According to r2SCAN ΔSCF on r2SCAN+rVV10 geometries, a surface O atom (bonded to 2 La, and to Ti of the adsorbate; 0.1 Å below the adsorbate-free surface's top heavy atom) beside the adsorbed product of the step O-H* + Ti(NMe2)4 → O-Ti(NMe2)3* + HNMe2 on La2O3(0001) (hexagonal, hydroxylated, 10.0 OH/nm²) (adsorbate coverage of 0.83 per nm²) (remark: its lab check passed, but had no case like this; one of several forms of this termination; the surface is metastable, as it has a lower form; the product may have lower forms; a little less sure, as it converged slowly) has a core-level O 1s binding energy (from the vacuum level of the adsorbate-free surface, calibrated to one measured line) of 532.88 eV.

According to r2SCAN ΔSCF on r2SCAN+rVV10 geometries, a surface O atom (bonded to H and 2 Hf; donating an H bond to O; 0.3 Å below the adsorbate-free surface's top heavy atom) beside reacted HBr (split into Br (on Hf) and H (on O)) on hydroxyl-covered monoclinic HfO2(001) with a bridging OH density of 7.6 × 10¹⁴ cm⁻² (adsorbate coverage of 0.95 per nm²) (remark: its lab check passed, but had no case like this; other products may be lower) has a core-level O 1s binding energy (from the vacuum level of the adsorbate-free surface, calibrated to one measured line) of 536.23 eV, a core-level O 1s binding-energy shift (relative to the substrate's own line) of 0.93 eV, an initial-state part of the O 1s shift (relative to the substrate's own line) of 0.13 eV and a final-state (screening) part of the O 1s shift (relative to the substrate's own line) of 0.80 eV.

At the PBEsol ΔSCF on r2SCAN+rVV10 geometries level, an O atom (bonded to P, and to Si of the surface) of intact adsorbed BuPO3H2 on a-SiO2 (4.1 F/nm²) (adsorbate coverage of 0.69 per nm²) (remark: its lab check passed, but had no case like this; one small patch, and a learned potential made the glass; the surface is metastable, as it has a lower form) shows a core-level O 1s binding energy (from the vacuum level of the adsorbate-free surface, calibrated to one measured line) of 539.30 eV and a core-level O 1s binding-energy shift (relative to the substrate's own line) of 0.53 eV.

At the PBEsol ΔSCF on r2SCAN+rVV10 geometries level, a surface O atom (bonded to 2 Al; 2.8 Å below the adsorbate-free surface's top heavy atom) beside intact adsorbed RuCp2 on clean surface of Al2O3 in the amorphous phase (adsorbate coverage of 0.90 per nm²) (remark: its lab check passed, but had no case like this; one small patch, and a learned potential made the glass; a bond of the surface opens) shows a core-level O 1s binding energy (from the vacuum level of the adsorbate-free surface, calibrated to one measured line) of 536.15 eV and a core-level O 1s binding-energy shift (relative to the substrate's own line) of -0.74 eV.